DFT results

non-crystalline InGaZnO4 formed by cooling at 270 kelvin per picosecond, Ga atom (neighbours O at 1.79, 1.86, 1.86 and 1.89 Å; nearest metal Zn at 3.11 Å), defect-free, quenched sample 2 | LAK ΔSCF on r²SCAN geometries (remark: not checked against measurements; a learned potential made the glass) | Ga 2p XPS binding energy shift vs. the mean over Ga atoms in the defect-free film: 0.23 eV
NH2/NH-terminated β-Si3N4(0001) (6.0 NH2 nm⁻², 6.0 NH nm⁻²), band of the rock of CH3 bonded to Si (mixed with the antisymmetric Si-C stretch of CH3 bonded to Si; the 2nd highest in wavenumber of 3 such; 2 modes per cell) at the reacting site after the step N-H* + SiMe3Cl → N-SiMe3* + HCl, 1.5 nm² cell | r²SCAN+rVV10 (remark: the product may have lower forms) | weight of the assigned motion in the band: 62 %
Ir(CH2CHCH2)2 adsorbed on the Ir(111) surface | RPBE//rev-vdW-DF2 (remark: the same calculation in rev-vdW-DF2 missed its lab check) | energy of formation from Ir(s), CH4(g) and H2(g): 6.85 eV
amorphous In-Zn mixed oxide with a molar In-to-Zn ratio of 1:5, Zn atom (bonded to 4 O; to 5 O without the defect; 2.36 Å from the defect) at an O vacancy holding one H (charge -1; as H on metal; the missing O was bonded to 4 Zn; nearest metals Zn at 1.8 Å, Zn at 1.9 Å, Zn at 2.4 Å, Zn at 2.6 Å and Zn at 3.2 Å) | LAK on r²SCAN geometries (remark: such values missed their lab check; a learned potential made the glass; it may ionize in a larger cell; metals trap two of the electrons, and in HSE06 such forms are almost never as stable as charge +1) | C_Q(⁶⁷Zn): -18.0 MHz
reaction Ru(C2H5)Cp(CO)2* → Ru(C2H4)Cp(CO)2* + H* on Ru(0001) precovered with 10.1 H per nm², 1.59 nm² cell | rev-vdW-DF2 (remark: this method missed its lab check on clean surfaces' barriers; the search may have missed a lower arrangement of the layer) | forward activation barrier from the adsorbed reactant: 0.79 eV | energy of the activated complex relative to the reactant in the gas phase: -1.67 eV | change in transition-state energy from the clean surface, with both energies relative to the gas: 0.44 eV
Ge (Fd-3m), Hf on Ge's site at the coherent twin boundary on (111), charge 0 | HSE06 on r²SCAN geometries (VASP) (remark: not checked against measurements) | ΔE_seg (site adjacent to the fault plane, nearest position, negative = segregation favored): -0.119 eV
gaseous CF3 | ωB97X-D3(BJ) | magnitude of the dipole moment: 0.29 D
am-In2O3, O atom (bonded to 3 In at 2.06 to 2.18 Å), defect-free, quenched sample 3 | LAK on r²SCAN geometries (remark: such values missed their lab check; a learned potential made the glass) | ¹⁷O quadrupole coupling C_Q (eQV_zz/h): 2.62 MHz
surface step HCOOH* + Cl* → HCOO* + HCl* on the (0001) face of cobalt | rev-vdW-DF2 (remark: not checked against measurements) | energy change of the surface reaction, each species adsorbed on its own: 0.98 eV
orthorhombic ZrPdSi (Pnma), r2SCAN structure, axes b < a < c | r2SCAN meta-GGA | areal ballistic conductance for transport normal to the (111) plane: 0.0552 ×10¹⁵ S/m²
one iridium atom on free-standing monolayer 1H-WSe2 with oxygen in place of one selenium of the upper face | HSE06+rVV10 on r²SCAN+rVV10 geometries (remark: the same calculation in r2SCAN+rVV10 missed its lab check; the saddle is unconfirmed) | energy of the transition state for crossing the sheet, with the free atom as zero: -1.04 eV | transition-state energy for passing through the sheet, relative to an adatom on the pristine sheet: 1.46 eV
the aqueous cleavage of the Ge-Si bond of Ge(SiH3)(OH)2-SiH3 (a cluster model of SiGe) by OH⁻, 3 further explicit waters, etchant at 1 mol/L, associative path | DLPNO-CCSD(T)/CBS//B3LYP-D4 plus ωB97M-V/SMD solvation (remark: this method missed its lab check; the change with temperature is unreliable; ωB97M-V's barriers for Ge and SiGe are far above those from measured etch rates) | log₁₀(k_TST/s⁻¹) per bond (80 °C, [etchant] = 1 M): -0.8